{"formula": "reaction Cu(dmap)2* → Cu(dmap)* + dmap* on Al-terminated θ-CuAl2(001) precovered with 15.9 Al per nm²", "case": "1.83 nm² cell, dmap: 1-dimethylamino-2-propoxide", "xc": "rev-vdW-DF2", "remark": "the surface itself rearranges", "Cu-N distance in the transition state (breaking bond) [Å]": 2.73, "magnitude of the transition state's imaginary frequency (rigid slab) [cm-1]": 14, "zero-point correction to the forward barrier [eV]": 0.02}
{"formula": "gaseous OsO3", "case": "name: osmium trioxide", "xc": "r2SCAN-D4//ωB97X-D3(BJ)", "remark": "not checked against measurements", "adiabatic ionization energy [eV]": 10.89, "vertical electron affinity [eV]": 2.04, "adiabatic electron affinity [eV]": 2.37, "anion vertical detachment energy [eV]": 2.62}
{"formula": "W substituting for Al at the Σ3 (111)[1-10] symmetric tilt grain boundary in CsCl-type IrAl", "case": "one solute atom per 0.62 nm²", "xc": "GGA-PBEsol", "remark": "not checked against measurements; the fracture surfaces are metastable", "Rice-Wang change in the work of separation per solute atom (negative if embrittling) (solute at its most stable site on either fracture surface) [eV]": 0.30}
{"formula": "otherwise hydrogen-covered silicon (001)-(2×1) surface with a germanium top layer", "case": "reaction AsHC(CH3)3* → AsH2* + CH2C(CH3)2(g) (β-hydride elimination; the group's β H atom goes to the As atom that bore the alkyl) at the two atoms of one dimer (Ge-AsHC(CH3)3 and Ge-H), surface cell area 2.36 nm²", "xc": "r2SCAN+rVV10", "remark": "a structure isn't fully relaxed", "zero-point correction to the activation barrier [eV]": -0.16}
{"formula": "reactant complex (RC) for the ligand-exchange reaction NbBr5 + AlI3 → NbBr4I + AlBrI2 in the gas phase", "case": "2S+1 = 1", "xc": "ωB97M-V//ωB97X-D3(BJ)", "remark": "not checked against measurements", "enthalpy at 298 K relative to the separated reactants [kJ/mol]": -52.5}
{"formula": "GeCl4 adsorbed on amorphous HfO2 with 6.7 OH per nm²", "case": "coverage 0.84 per nm², intact", "xc": "rev-vdW-DF2//r2SCAN+rVV10", "remark": "not checked against measurements; one small patch, and a learned potential made the glass; at best metastable, as a reacted form is lower in r2SCAN+rVV10", "adsorption energy (negative if bound) [eV]": -1.00}
{"formula": "monoclinic zirconium oxide", "sg": "No. 14", "case": "(O_{i} + Si_{Zr}) complex, lowest-energy configuration for each charge state", "xc": "r²SCAN", "remark": "not checked against measurements", "lowest principal value of the elastic dipole (positive if it expands the crystal) (charge 0) [eV]": -8.2, "middle principal value of the elastic dipole (positive if it expands the crystal) (charge 0) [eV]": 0.1, "highest principal value of the elastic dipole (positive if it expands the crystal) (charge 0) [eV]": 5.2}
{"formula": "A15 Mo3Ir", "case": "DFT-r2SCAN optimised crystal structure", "xc": "GGA-PBEsol", "remark": "the lattice has imaginary phonons at 295 K in one or more functionals", "product ρλ of resistivity and mean free path (constant mean free path) [×10⁻¹⁶ Ω m²]": 8.32}
{"formula": "bare, unpassivated NiSi(010) (space group No. 62, Pnma setting, b shortest)", "case": "C atom (in C3NiO3; bonded to O and Ni, and to Ni of the surface) of reacted Ni(CO)4 (split into C3NiO3 (on Ni and Si) and CO (on Ni)), 0.89 nm⁻² coverage", "xc": "RPBE ΔSCF on r2SCAN+rVV10 geometries", "remark": "not checked against measurements; the thin slab distorts; the surface is metastable, as it has a lower form; other products may be lower", "core-level C 1s binding-energy shift (relative to C bonded to O and Ni in gaseous Ni(CO)4, after adding the adsorbate-free surface's work function) [eV]": -3.20}
{"formula": "the gas-phase reaction ZnCl(OEt) → ZnCl(OH) + C2H4", "xc": "transition-state theory on ωB97M-V//PBE0-D3(BJ)", "remark": "not checked against measurements", "log10 of the high-pressure rate constant in s⁻¹ (200 °C)": -14.8, "log10 of the high-pressure rate constant in s⁻¹ (300 °C)": -9.8, "log10 of the high-pressure rate constant in s⁻¹ (400 °C)": -6.4}
{"formula": "gaseous WFCl2⁺", "case": "cation of: dichlorofluorotungsten", "xc": "ωB97M-V//ωB97X-D3(BJ)", "remark": "a ground state's spin is unsure", "ground-state spin multiplicity": 3}
{"formula": "additional O adatom on Ir(211) already carrying 7.7 O atoms/nm²", "case": "1.82 nm² surface supercell", "xc": "optB88-vdW//rev-vdW-DF2", "remark": "the same calculation in rev-vdW-DF2 missed its lab check on clean surfaces", "formation energy (against H2O(g) and H2(g)) [eV]": 1.02}
{"formula": "the gas-phase dissociative ionization e⁻ + Mo(NtBu)2(NMe2) → Mo(NtBu)(NMe2) + NtBu⁺ (rearranged) + 2 e⁻", "xc": "r2SCAN-D4//ωB97X-D3(BJ)", "remark": "not checked against measurements", "thermochemical threshold energy at 0 K [eV]": 10.64}
{"formula": "Si-terminated C49-TiSi2(021) slab (cell edges a < c < b) with adsorbed SiCl3N(CH3)2", "xc": "rev-vdW-DF2", "remark": "this method missed its lab check", "adsorption energy (negative if bound) [eV]": -0.68, "formation energy (against CH4(g), NH3(g), SiH4(g), HCl(g) and H2(g)) [eV]": -1.77}
{"formula": "non-crystalline RuO2 skin on Ru(0001) carrying 3.8 OH groups per nm² (native oxide of ruthenium, modelled)", "case": "HfCl4 adsorbed on a full inhibitor layer of acetylacetone (enol) (bound by Hacac + OH* → C5H7O2* + H2O; 2.5 per nm²), less one molecule per cell,, 1.57 nm² surface unit cell", "xc": "r2SCAN+rVV10", "remark": "one patch of a glass that a learned potential made", "shortest distance from the molecule's Cl to the surface's Ru [Å]": 2.40, "shortest distance from the molecule's Hf to the surface's O [Å]": 2.10, "height of the precursor's Hf above the undisturbed layer's top heavy atom [Å]": -2.6, "net Bader charge of the adsorbed molecule [e]": 0.06}
{"formula": "perovskite-phase CaZrO3", "case": "film orientation (110), biaxial strain -2%, space group Pnma (No. 62)", "xc": "r2SCAN+rVV10", "remark": "not checked against measurements", "effective coordination number of Zr": 6, "largest displacement of Zr from its ideal site [Å]": 0.00, "largest displacement of O from its ideal site [Å]": 0.68}
{"formula": "bare platinum(111)", "case": "reaction HfCp2Me2 → Hf(C5H5)Me2* + C5H5* (HfCp2Me2 = bis(cyclopentadienyl)dimethylhafnium), 1.07 nm² surface unit cell", "xc": "r2SCAN+rVV10", "remark": "its electronic state is in doubt", "Bader charge of the reacting Pt atom at the transition state [e]": 0.04, "Bader charge of the reacting Hf atom at the transition state [e]": 2.13}
{"formula": "amorphous In-Ga-Zn oxide (In:Ga:Zn = 2:2:1)", "case": "Zn atom (bonded to 5 O; 2.63 Å from the defect) at interstitial H (charge +1; as a hydroxyl; nearest metals Zn at 2.5 Å, Zn at 2.6 Å, Ga at 2.7 Å, In at 2.7 Å and In at 2.9 Å)", "xc": "LAK on r2SCAN geometries", "remark": "such values missed their lab check; a learned potential made the glass", "quadrupole coupling C_Q of ⁶⁷Zn [MHz]": 15.9}
{"formula": "fully passivated Ge(100)-2×1 with one OH on each dimer atom along one side of the row and one H on each along the other", "case": "band of the O-H stretch of OH bonded to Ge (3 modes per cell) at the reacting site before the step O-H* + MoO2Cl2 → O-MoO2Cl* + HCl, 1.3 nm² supercell", "xc": "rev-vdW-DF2", "remark": "not checked against measurements", "infrared intensity (per cell, field normal to the surface) [km/mol]": 47}
{"formula": "hexagonal molybdenum monophosphide (MoP)", "sg": "No. 187", "case": "vacancy-mediated Co diffusion, substitutional on the Mo site, paired with a Mo vacancy, chemical potentials limited by the elemental phases or spontaneous vacancy formation, competing compounds neglected", "xc": "r²SCAN", "remark": "this method missed its lab check; diffusion in real samples may be far faster", "activation energy of diffusion with equilibrium vacancies (Mo-rich) [eV]": 5.97, "activation energy of diffusion with equilibrium vacancies (P-rich) [eV]": 4.56}
{"formula": "α-aluminium oxide", "case": "(v_{O} + N_{O}) complex, charge 0, spin 1/2, about C1 symmetry, nucleus: O with 4 Al at 1.86 to 1.99 Å, 1.94 Å from the atom with the most spin, mean of 2 alike", "xc": "HSE06", "isotropic ¹⁷O hyperfine coupling a [MHz]": -17.8, "axial ¹⁷O hyperfine coupling b (A∥ = a + 2b) [MHz]": -4.22, "quadrupole coupling eQVzz/h of ¹⁷O [MHz]": 1.96, "field-gradient asymmetry η": 0.57, "net spin on the atom (in its Voronoi cell) [electrons]": 0.035, "net s spin on the atom (in its PAW sphere) [electrons]": 0.002}
{"formula": "hexagonal aluminium nitride (AlN)", "sg": "No. 186", "case": "wurtzite phase, under uniaxial tensile stress in the [10-10] direction", "xc": "r²SCAN", "remark": "on a k-mesh that may miss the band edges", "calculated band gap (at 12.5% tensile strain) [eV]": 3.68, "calculated band gap (at 15% tensile strain) [eV]": 3.42, "calculated band gap (at 15.6% tensile strain) [eV]": 3.34}
{"formula": "amorphous phase of In-Ga-Zn-O with 2:1:2 cation stoichiometry", "case": "O atom (bonded to 1 In, 1 Ga and 2 Zn; 3.12 Å from the defect) at interstitial H (charge -1; as a hydroxyl; nearest metals Ga at 2.5 Å, Ga at 2.6 Å, Zn at 2.7 Å, Zn at 2.7 Å and Zn at 3.0 Å)", "xc": "r²SCAN", "remark": "such values missed their lab check; a learned potential made the glass; it may ionize in a larger cell; metals trap two of the electrons, and in HSE06 such forms are almost never as stable as charge +1; includes a lasting rearrangement of the glass", "quadrupole coupling C_Q of ¹⁷O [MHz]": 1.56, "field-gradient asymmetry η": 0.87}
{"formula": "pseudomorphic Pb on single-layer WS2", "case": "1 monolayer", "xc": "r2SCAN+rVV10", "work function [eV]": 4.23, "shortest distance from the first layer to substrate S [Å]": 3.50, "Bader charge per atom of the first layer [e]": 0.06, "magnitude of the top layer's Hirshfeld spin moment per atom [μB]": 0.00}